Calculated properties

At the HSE06 on r2SCAN geometries level, a Ga atom (neighbours O at 1.82, 1.84 and 1.89 Å; H at 1.58 Å; nearest metal Ga at 2.98 Å; 1.58 Å from the defect) at an O vacancy holding two H (charge +2; as one H on metal and a hydroxyl; the missing O was bonded to 2 In and 1 Ga; nearest metals Ga at 1.8 Å, In at 2.3 Å, In at 2.9 Å, In at 3.7 Å and Ga at 3.7 Å) in a-InGaO (In:Ga = 1:1) (remark: such values missed their lab check; a learned potential made the glass) shows a quadrupole coupling C_Q of ⁷¹Ga of -18.3 MHz and a field-gradient asymmetry η of 0.78. According to DD-PBE0 on HSE06 geometries, As on Si's site next to S on Si's site in diamond cubic Si (Fd-3m) (charge 0, spin 1/2, about Cs symmetry, nucleus: As with 3 Si at 2.37 Å, part of the defect, 4.01 Å from the atom with the most spin) (remark: the cell is far too small for this state; rough, as it's sensitive to the k-mesh; the isotropic part lacks core polarization) has an isotropic ⁷⁵As hyperfine coupling a of 115 MHz and an axial ⁷⁵As hyperfine coupling b (A∥ = a + 2b) of 0.42 MHz. According to LAK on r2SCAN geometries, a Zn atom (bonded to 4 O; 3.25 Å from the defect) at an O vacancy holding one H (charge +1; as H on metal; the missing O was bonded to 3 In and 1 Zn; nearest metals In at 2.2 Å, In at 2.5 Å, Zn at 2.5 Å, In at 2.5 Å and In at 3.0 Å) in amorphous multicomponent oxide with In, Ga and Zn cations in a mole ratio of 1:3:6 (remark: such values missed their lab check; a learned potential made the glass) has a quadrupole coupling C_Q of ⁶⁷Zn of 21.1 MHz. At the PBEsol + harmonic transition-state theory on rescaled r2SCAN geometries and vibrations level, an extra F atom in amorphous Ru37Ta37N26 (mean over cells, no tunneling) (remark: not checked against measurements; mostly host atoms move at a saddle, so the prefactor is poor; a most stable site has a host atom moved to another place, and a lower one may have been missed; for H in metallic glasses such barriers are mostly above the measured ones; a learned potential made the glass; may be off by several orders of magnitude) shows a log10 of the diffusivity in m²/s (25 °C) of -53.9, a log10 of the diffusivity in m²/s (100 °C) of -44.4 and a log10 of the diffusivity in m²/s (400 °C) of -27.6. At the DD-PBE0 on HSE06 geometries level, a Be_In center in c-indium sesquioxide (charge +1, spin 1, on the In site with 6 O at a mean 2.19 Å, about C1 symmetry, nucleus: O with 3 In at 2.14 to 2.27 Å, with the most spin, mean of 2 alike) (remark: a lower, rearranged state exists) shows an isotropic ¹⁷O hyperfine coupling a of -24.4 MHz, an axial ¹⁷O hyperfine coupling b (A∥ = a + 2b) of -63.3 MHz, a quadrupole coupling eQVzz/h of ¹⁷O of -12.9 MHz and a net spin on the atom (in its Voronoi cell) of 0.854 electrons. According to PBEsol on HSE06 geometries, Co on Si's site in Si2N2O (Cmc21) (charge -2, spin 3/2, about C1 symmetry, nucleus: Si with 1 O at 1.64 Å and 3 N at 1.65 to 1.75 Å, 3.16 Å from the atom with the most spin) (remark: the isotropic part lacks core polarization) has an isotropic ²⁹Si hyperfine coupling a of -0.98 MHz and an axial ²⁹Si hyperfine coupling b (A∥ = a + 2b) of -0.35 MHz. According to HSE06, the Hᵢ–S_C center in diamond (carbon) (charge 0, spin 1/2, about Cs symmetry, nucleus: C with 3 C at 1.47 to 1.55 Å and 1 S at 1.71 Å, 1.71 Å from the atom with the most spin, mean of 2 alike) has a principal ¹³C hyperfine value (smallest in size) of 56.6 MHz, a principal ¹³C hyperfine value (middle in size) of 58.8 MHz, a principal ¹³C hyperfine value (largest in size) of 80.1 MHz and a core-polarization part of the isotropic ¹³C hyperfine coupling of -6.12 MHz. At the PBEsol on rescaled r2SCAN geometries level, C migration by the interstitial mechanism in V2N (P-31m) (on the way C takes a site of N and pushes that atom out) (remark: not checked against measurements; the lowest interstitial has a host atom off its site, which may take a high barrier to reach; in the undisturbed crystal it would dissolve less, bind to vacancies more strongly and perhaps move faster) shows a migration barrier for diffusion in three dimensions (without zero-point energy) of 2.82 eV and a migration barrier for diffusion in three dimensions (with zero-point energy from r2SCAN) of 2.78 eV. According to PW6B95-D3(BJ)//ωB97X-D3(BJ), the formation of CH₃SiH(CH₃)SiF₂CH₃ from SiH(CH₃)₃ and SiF₂ via gas-phase insertion (remark: the same calculation in ωB97M-V missed its lab check on activation energies) has an activation enthalpy at 298 K (from separated reactants, singlet path) of 116.3 kJ/mol. According to r2SCAN, a regular Si atom (as a self-trapping site) near the interface of SiO2 on the polar faces of 4H-SiC (model 3) (1.9 Å into the amorphous SiO2 from interface 2, the C face, (000-1), of 4H-SiC against SiO2, at a site bonded to 4 O, Fermi level at the VBM of 4H-SiC) (remark: one site in one model; not checked against measurements) has a formation energy from the neutral site as built (charge 0) of 0.00 eV. At the RPBE//r2SCAN+rVV10 level, the reaction Pt(MeCp)Me3 → Pt(MeCp)Me2* + Me* (dissociative adsorption) on Co(0001) clean surface (slab model with a 0.84 nm² lateral cell) (remark: r2SCAN+rVV10 missed its lab check on barriers) shows an activation barrier (from the adsorbed state) of 0.55 eV, a transition-state energy (relative to the separated reactants) of 1.06 eV, a reverse barrier of 0.60 eV and an overall barrier (largest rise from any state to a later one) of 1.06 eV. At the HSE06 on r2SCAN geometries level, N on S's site at the intrinsic stacking fault on (111) in ZnS (F-43m) (charge -1) (remark: not checked against measurements) shows a segregation energy (on the site nearest the fault plane, negative if bound, from the side of the polar fault on which the guest's energy is lower) of 0.024 eV and a segregation energy (on the lowest site near the fault, negative if bound, from the side of the polar fault on which the guest's energy is lower) of 0.004 eV. At the transition-state theory on HSE06-D3(BJ)//r2SCAN+rVV10 with a ωB97M-V cluster correction level, the reaction N-H* + ZrCp(NMe2)3 → N-Zr(NMe2)3* + CpH (first ligand exchange) on β-Si₃N₄(0001) surface with 6.0 NH₂/nm² and 6.0 NH/nm² (simulation box cross-sectional area: 1.50 nm2) (remark: r2SCAN+rVV10 missed its lab check on barriers; a higher saddle may lie on the way) shows a log10 of the rate constant of crossing the barrier in s⁻¹ (from the adsorbed state, 100 °C) of -15.8, a log10 of the rate constant of crossing the barrier in s⁻¹ (from the adsorbed state, 200 °C) of -9.7, a log10 of the rate constant of crossing the barrier in s⁻¹ (from the adsorbed state, 300 °C) of -5.8 and a log10 of the rate constant of crossing the barrier in s⁻¹ (from the adsorbed state, 400 °C) of -3.0. According to HSE06, the B_Ga–As_N center in gallium(III) nitride (N↑ − N↓ equivalent to 1 μB at q = +1 and 0 μB at q = 0) (remark: such values missed their lab check) has a relaxation energy (charge +1, from the geometry of charge 0) of 0.54 eV, a Huang Rhys factor (charge +1, from the geometry of charge 0) of 10, an effective phonon energy (charge +1, along the +1/0 configuration coordinate) of 46 meV, a relaxation energy (charge 0, from the geometry of charge +1) of 0.71 eV, a Huang Rhys factor (charge 0, from the geometry of charge +1) of 11 and an effective phonon energy (charge 0, along the +1/0 configuration coordinate) of 59 meV. At the rev-vdW-DF2//r2SCAN+rVV10 level, the reaction Ge-O-H* + SiCl4 → Ge-O-SiCl3* + HCl (next cycle's ligand exchange; following O-H* + GeCl4 → O-GeCl3* + HCl and then O-GeCl3* + H2O → O-GeCl2(OH)* + HCl and then O-GeCl2(OH)* + H2O → O-GeCl(OH)2* + HCl and then O-GeCl(OH)2* + H2O → O-Ge(OH)3* + HCl; the grafted Ge is bonded to one O of the surface) on (101)-oriented alpha-cristobalite SiO₂ with a silanol number of 4.9 OH/nm2 (all single silanols) (simulation box cross-sectional area: 1.63 nm2) (remark: not checked against measurements) shows an adsorption energy before reaction (negative if bound) of -0.42 eV, a reaction energy (from the separated reactants to the separated products) of -0.36 eV, a reaction energy (from the separated reactants to the separated products, at the best site found) of -0.48 eV, a reaction energy (from the separated reactants to the adsorbed products, before desorption) of -0.65 eV and a desorption energy of the gaseous product of 0.28 eV. At the LAK on r2SCAN geometries level, an O atom (bonded to 4 In; 3.04 Å from the defect) at an O vacancy (charge +2; the missing O was bonded to 3 In; nearest metals In at 1.9 Å, In at 2.1 Å, In at 3.0 Å, In at 3.6 Å and In at 3.7 Å) in a-InZnO (In:Zn = 5:1) (remark: such values missed their lab check; a learned potential made the glass; includes a lasting rearrangement of the glass; the sign means little, as η is near 1) shows a quadrupole coupling C_Q of ¹⁷O of -2.92 MHz. At the RPBE level, the Sn monomer at an A step (square microfacet) on Rh(111) (remark: the same calculation in r2SCAN+rVV10 missed its lab check on barriers) shows a hopping barrier on the upper terrace of 0.114 eV, a hopping barrier along the step's foot of 0.404 eV, a barrier for descending the step by a hop, from its upper edge of 0.382 eV, a Ehrlich-Schwoebel barrier by a hop (descent saddle less terrace saddle) of 0.333 eV, a barrier for descending the step by exchange, from its upper edge of 0.689 eV and a Ehrlich-Schwoebel barrier by exchange (descent saddle less terrace saddle) of 0.639 eV. According to r2SCAN, an O atom (bonded to 1 In, 1 Ga and 1 Zn; to 3 In and 1 Zn without the defect; 3.02 Å from the defect) at an O vacancy holding one H (charge -1; as H on metal; the missing O was bonded to 1 In and 3 Zn; nearest metals Zn at 1.7 Å, Zn at 1.9 Å, In at 2.0 Å, Zn at 2.1 Å and Zn at 3.3 Å) in amorphous multicomponent oxide with In, Ga and Zn cations in a mole ratio of 3:1:2 (remark: not checked against measurements; a learned potential made the glass; it may ionize in a larger cell; metals trap two of the electrons, and in HSE06 such forms are almost never as stable as charge +1; without the cell's charged background, about 0.2 eV higher per unit of positive charge; with the core hole its sign may differ) has an initial-state O 1s binding-energy shift (relative to its element's mean in the defect-free film) of -0.50 eV and an initial-state O 1s binding-energy shift (relative to the same atom without the defect) of -0.20 eV. At the PBEsol level, Mo substituting for Ti at the (113) twin boundary in C54 TiSi2 (1.4 solute atoms per nm², with a the shortest axis and c the longest) (remark: not checked against measurements; the solute's site lies off the boundary plane) shows a segregation energy from the same sort of site in bulk TiSi2 (negative if bound) (most stable site) of 0.00 eV. At the PBEsol level, (Y,Gd):ZrO₂, tetragonal P42/nmc, 3.12% Y plus 3.12% Gd cation-site substitution with compensating vacancies on 1.56% of O sites (0 GPa, Zr₃₀YGdO₆₃ quasirandom supercell, single configuration) (remark: not checked against measurements) shows a mean optical permittivity of 5.51. At the HSE06-D3(BJ)//r2SCAN+rVV10 level, the reaction AsH3(g) → AsH2* + H* (dissociative adsorption; AsH2 goes to the As atom and H to the Si atom) at the two atoms of one dimer (bare Si and bare As) on clean Si(001)-2×1 (2.36 nm² cell) (remark: not checked against measurements; its electronic state is in doubt; the adsorbed state is at another site) shows an adsorption energy before reaction (negative if bound) of -1.22 eV. According to r2SCAN+rVV10, one Sr atom on free-standing monolayer 1T-PtSe2 with one Pt vacancy (where it lands from below) (remark: the atom pulls one of the sheet's from its place) has a Bader charge of Sr of 1.51 e, a Hirshfeld moment of Sr of 0.09 μB, a net spin moment of 2 μB, a shortest Sr-Pt distance of 2.95 Å and a shortest Sr-Se distance of 3.09 Å. At the PBE0-D3(BJ) on r2SCAN+rVV10 geometries level, the reaction Al-O + NH3 → Al-NH2 + H-O of one molecule with one Al-O bond in amorphous Al2SiO5 (mean over 2 typical bonds) (remark: barely checked against measurements; a learned potential made the glass; probably about 0.2 eV too low, to judge by coupled cluster on molecules; the search is unsure in glasses with a metal; at some sites the attacked bond doesn't fully break) shows a transition-state energy (relative to the free gas and the empty glass) of 2.76 eV. According to r2SCAN+rVV10, the band of the O-H stretch of weakly hydrogen-bonded OH bonded to two Al (the highest in wavenumber of 3 such; 2 modes per cell) at the reacting site after the step Ru(dmbd)(CO)3 → Ru(dmbd)(CO)2* + CO (dmbd = 2,3-dimethylbutadiene) on hydroxyl-terminated α-Al₂O₃(0001) (15.3 μ-OH/nm²) (computational cell 1.4 nm² in area) (remark: such values missed their lab check in r2SCAN+rVV10; the product may have lower forms) has a harmonic wavenumber of the band's lowest mode of 3856 cm-1 and a harmonic wavenumber of the band's highest mode of 3862 cm-1. According to HSE06, a Taᵢ center in Al₇BN₈ (Cm, no. 8) (alloy with an ordered atomic arrangement) (remark: a lower state may be missing; spin-orbit coupling matters here, and is left out; less sure for a partly filled d or f shell; a charge may not be stable; the carriers may be the host's own; the host's gap may be too narrow; this method missed its lab check) has a transition level above valence band (-1/-2) of 4.95 eV and a transition level below conduction band (-1/-2) of 0.09 eV. According to CCSD(T)//ωB97X-D3(BJ), the gas-phase dissociation SiBr(NMe2)2 → Si(NMe2)2 + Br (remark: not checked against measurements) has a bond dissociation energy at 0 K of 2.15 eV. At the optB88-vdW//rev-vdW-DF2 level, the surface reaction MoO₂I_ads → MoOI_ads + O_ads on single-crystal Mo(111) (remark: the same calculation in rev-vdW-DF2 missed its lab check; a pose with a barely broken bond is lower) shows an activation barrier from the adsorbed reactant of 0.66 eV. At the TASK on r2SCAN geometries level, ZnS in the cubic F-43m structure with 3.12% of the Zn atoms replaced by Ga (8.0×10²⁰ cm⁻³) (neutral dopants arranged periodically, fixed undoped r2SCAN cell, without spin-orbit interaction) (remark: not checked against measurements; one dopant per cell can't show mixed charge states) shows a number of free carriers per dopant in the host's bands of 0.00. At the transition-state theory on PBEsol with r2SCAN+rVV10's prefactor level, P_1 on Ir(100) (remark: the same calculation in r2SCAN+rVV10 missed its lab check on barriers) shows a rate per path of hopping in the easiest direction (25 °C) of 3.7e-10 s⁻¹, a rate per path of hopping in the easiest direction (100 °C) of 1e-05 s⁻¹, a rate per path of hopping in the easiest direction (250 °C) of 1.2 s⁻¹ and a rate per path of hopping in the easiest direction (400 °C) of 780 s⁻¹. According to rev-vdW-DF2//r2SCAN+rVV10, the reaction Zn(C2H5)2(g) → ZnC2H5* + C2H5* (dissociative adsorption; ZnC2H5 goes to the P atom and C2H5 to the In atom) at two top atoms that face each other across a trough (bare In and bare P) on InP(110) (clean surface) (simulation box cross-sectional area: 1.47 nm2) (remark: not checked against measurements) has an adsorption energy before reaction (negative if bound) of -0.86 eV and a reaction energy (from the separated reactants to the product) of -0.91 eV. According to DD-r2SCAN, a Mn_Al center in rhombohedral lanthanum aluminum oxide (R3̄c, no. 167) (lowest-energy structure taken separately for each charge) (remark: rough, as the host's stress is far from linear; not checked against measurements) has a relaxation volume (charge -1, Fermi level at the valence band top) of 13.5 Å³ and a relaxation volume (charge -1, Fermi level at the conduction band bottom) of 14.8 Å³. According to rev-vdW-DF2 on r2SCAN+rVV10 geometries, the reaction In-O + H2S → In-SH + H-O of one molecule with one In-O bond in amorphous phase of InGaZnO₄ (one typical site with d(In–O) = 2.12 Å, CN(attacked In) = 5 O, CN(leaving O) = 4 In, ∠In–O–In = 90°, 99° and 117° to this bond) (remark: not checked against measurements; a learned potential made the glass; other bonds change too; the search is unsure in glasses with a metal) has an energy of the molecule beside the bond before it reacts (relative to the free gas and the empty glass) of 3.44 eV.